Simulation summary

wurtzite GaN in P6<sub>3</sub>mc, As<sub>N</sub>-Mn<sub>Ga</sub>, charge 0, spin 2, about C3v symmetry, nucleus: Ga with 3 N at 1.93 to 1.94 Å and 1 As at 2.30 Å, 3.86 Å from the atom with the most spin, mean of 3 alike
functional: DD-PBE0 on HSE06 geometries
remark: the isotropic part lacks core polarization
A<sub>iso</sub>(⁶⁹Ga): 9.88 MHz
b(⁶⁹Ga) (axial hf term, A∥ = a + 2b): 0.86 MHz